First-principles data

compound, space group, case, functional, remark, E_f [eV]
tetragonal Ga3N2P, I-4m2, "neutral V_Ga (next to 4 N), 30-atom supercell, referenced to the pure elements", PBEsol+D3(BJ), doubtful: it includes the strain energy of another functional's geometry, 5.53
orthorhombic ordered Mg0.5Cd0.5Te, Pmn2_1, "neutral V_Cd, 32-atom supercell, referenced to the pure elements", HSE06 hybrid DFT, doubtful: it includes the strain energy of another functional's geometry, 3.93
hexagonal Au2InGa2, P6_3/mmc, "neutral V_Au, 30-atom supercell, referenced to the pure elements", DFT (PBEsol), -, 1.46
monoclinic Sn3PtS4Se4, Pm, "neutral O_i, 24-atom supercell, referenced to the pure elements", SCAN+rVV10, doubtful: it includes the strain energy of another functional's geometry, -1.26
orthorhombic ordered Mg0.5Cd0.5S0.75Te0.25, Cmmm, "neutral Cd_Mg, 32-atom supercell, referenced to the pure elements", mBEEF, doubtful: it includes the strain energy of another functional's geometry, 1.67
trigonal YNb3Fe8, P3m1, "neutral N_i, 36-atom supercell, referenced to the pure elements", SevenNet-0 (machine-learned potential), -, -1.76
tetragonal Mg3Pt12Ag, P4/mmm, "neutral Mg_Pt (site 3 of 5), 32-atom supercell, referenced to the pure elements", r2SCAN meta-GGA, -, -0.78
monoclinic In5AlAs3Sb3, Pm, "neutral H_i, 24-atom supercell, referenced to the pure elements", PET-OMat-S (machine-learned potential), -, 1.01